First-principles data

HSEsol run on LiCuGa2SeS3 [P1] finished: calculated band gap = 2.77 eV